Simulation summary

| Crystal | System | Functional | Remark | Result |
|---|---|---|---|---|
| F_O in a-InGaZnO₄ | EF at CBM, vs. ½F₂ and ½O₂, original O-site coordination: 1 Ga (2.02 Å) + 3 In (2.11, 2.16, 2.29 Å) | HSE | a learned potential made the glass; not checked against measurements; one site in one model | formation energy (charge +1) -1.01 eV; formation energy (charge -1) 1.87 eV |
| H atom adsorbed on Mo(110) at a CN precoverage of 4.6 nm⁻² | simulation cell of 1.75 nm² in the surface plane | r²SCAN+rVV10//rev-vdW-DF2 | the same calculation in rev-vdW-DF2 missed its lab check on clean surfaces | formation energy (against H2(g)) -0.63 eV |
| one added water molecule (whole or as two hydroxyls) in amorphous In-Ga oxide (In:Ga = 1:1) | at a site beside a void where it rests at charge 0 as two hydroxyls, with O bonded to Ga at 1.86 Å, In at 2.05 Å, and O bonded to In at 2.12 Å, In at 2.17 Å, Fermi level at the conduction band minimum, against water vapour | r²SCAN | a learned potential made the glass; not checked against measurements, and a related check on crystals missed; without dispersion; one site in one model; includes a lasting rearrangement of the glass | formation energy (charge 0) -1.44 eV |
| AlBr₂ adsorbed on Al₃Sc(111) exposing both Al and Sc atoms | - | RPBE//rev-vdW-DF2 | the same calculation in rev-vdW-DF2 missed its lab check | formation energy (against Al(s), HBr(g) and H2(g)) -2.77 eV |
| Ru(C₂H₄)/Ru(101̄1) | - | optB88-vdW//rev-vdW-DF2 | the same calculation in rev-vdW-DF2 missed its lab check | formation energy (against Ru(s), CH4(g) and H2(g)) 1.56 eV |
| Cp adsorbed on Al-terminated Al3Ta(110) | - | r²SCAN+rVV10//rev-vdW-DF2 | the same calculation in rev-vdW-DF2 missed its lab check | formation energy (against CH4(g) and H2(g)) 5.67 eV |
| Ir(C2H4)(CO)3 adsorbed on Ir(111) | - | rev-vdW-DF2 | this method missed its lab check; a ligand is bound by another atom than usual; some starts fell apart, so it may be short-lived | formation energy (against Ir(s), CH4(g), H2O(g) and H2(g)) 4.68 eV |
| BN adsorbed on Si-terminated IrSi(011) (axes b < a < c) | - | rev-vdW-DF2 | this method missed its lab check | formation energy (against BH3(g), NH3(g) and H2(g)) -0.80 eV |
| CH₃CH(CH₃)NC(CH₃)O/Co(0001) | - | r²SCAN+rVV10//rev-vdW-DF2 | the same calculation in rev-vdW-DF2 missed its lab check | formation energy (against CH4(g), H2O(g), NH3(g) and H2(g)) 3.57 eV |
| N_O in amorphous In-Ga-Zn-O (In:Ga:Zn = 3:1:2) | n-type limit (EF at the CBM), chemical potentials set by ½N₂ and ½O₂, original first shell of the O site: Ga at 1.80 Å, In at 2.07 and 2.24 Å | HISS | a learned potential made the glass; not checked against measurements, and a related check on crystals missed; one site in one model | formation energy (charge +1) 5.30 eV; formation energy (charge -1) 3.98 eV |
| surface-bound Si(CH₃)(N(C(CH₃)(NCH₃))(CH₃)) on a (111)-oriented nickel substrate | - | RPBE//rev-vdW-DF2 | the same calculation in rev-vdW-DF2 missed its lab check | formation energy (against CH4(g), NH3(g), SiH4(g) and H2(g)) 5.05 eV |
| PF₂ adsorbed on Ni-terminated δ-Ni₂Si(100) (axes b < a < c) | - | r²SCAN+rVV10//rev-vdW-DF2 | the same calculation in rev-vdW-DF2 missed its lab check | formation energy (against HF(g), PH3(g) and H2(g)) -2.51 eV |